When K₂AcPu₃O₁₂ (space group C2/m) is calculated with r2SCAN+U, the total spin magnetic moment with spin-orbit coupling is 2.81 μB per formula unit.